formula	space group	system	method	remark	result
nitrogen segregated at the Rh(111)∥TiN(001) coincidence interface	-	one solute atom per 1.00 nm², matched at 16:11 surface cells, rotated by 4.3°, TiN strained by 2.4% and -0.8%	PBEsol	the same calculation in r2SCAN missed its lab check; an idealized interface, with no sites tried inside the TiN	change in Griffith work of interfacial separation per solute atom (Rice-Wang, negative if embrittling), solute on the rhodium fracture surface -1.13 eV
W	Pm-3n	Sb on W's site, the lowest of the inequivalent sites	optB86b-vdW on r2SCAN geometries	not checked against measurements	E_sol(Sb) vs. bulk Sb 1.93 eV
clean (110) surface of RuAl	-	etch step CH3F(g) → CH (on 2 Al and 2 Ru) + F (on 1 Al) + 2 H (each on 1 Al and 2 Ru) (CH3F breaking its C-F bond), 1.00 nm² cell	rev-vdW-DF2//r2SCAN+rVV10	not checked against measurements; its electronic state is in doubt; r2SCAN+rVV10's magnetism here may be an artefact	adsorption energy before reaction (negative if bound) -0.27 eV; ΔE from the separated reactants to the product -2.52 eV
anatase (titanium dioxide)	-	vanadium at the Ti position, charge 0, spin 1/2, about Cs symmetry, nucleus: O with 1 V at 1.77 Å and 2 Ti at 2.05 to 2.07 Å, 1.77 Å from the atom with the most spin	HSE06	-	isotropic ¹⁷O HFCC 8.06 MHz; ¹⁷O anisotropic hfi parameter (A∥ − a)/2 1.79 MHz; nuclear quadrupole coupling constant of ¹⁷O -1.66 MHz; quadrupolar asymmetry parameter ηQ 0.14; Voronoi spin population of the atom -0.040 electrons; s-orbital spin population in the atom's PAW sphere -0.001 electrons
(001)-oriented polar orthorhombic ZrO₂ (space group Pca2_1) between short-circuited (110)-oriented aluminum electrodes	-	8 cation planes thick, fcc Al strained to fit the film, abrupt single-domain model, polarization counted from cubic fluorite, polarized from bottom to top, with one O moved from the film's outermost layer into the electrode at the bottom interface, one per 80 Å², neutral cell	PBEsol on r2SCAN+rVV10 geometries	the same calculation in r2SCAN+rVV10 missed its lab check; the electrode is strained by up to 6.5%; an electrode reconstructed	energy cost of moving the O atom from the film into the electrode 0.76 eV
amorphous In-Ga oxide (In:Ga = 3:1)	-	In atom (bonded to 5 O; to 6 O without the defect; 2.34 Å from the defect) at an O vacancy (charge +2; the missing O was bonded to 2 In and 2 Ga; nearest metals Ga at 2.2 Å, Ga at 2.3 Å, In at 2.3 Å, In at 2.4 Å and Ga at 3.6 Å)	LAK on r2SCAN geometries	such values missed their lab check, which had only other elements; a learned potential made the glass	¹¹⁵In nuclear quadrupole coupling constant (C_Q) 189 MHz
C2 adsorbed on Al-terminated D023-ZrAl3(110)	-	-	r2SCAN+rVV10//rev-vdW-DF2	the same calculation in rev-vdW-DF2 missed its lab check	ΔE_form (ref. CH₄(g) and H₂(g)) 4.14 eV
interstitial Mo in amorphous Y₂O₃	-	mean over cells' lowest sites	HSE06 on r2SCAN geometries	not checked against measurements; a learned potential made the glass; an electronic state is unsure	transition level ε(+2/+3) measured from the VBM 3.63 eV; transition level ε(+1/+2) measured from the VBM 3.70 eV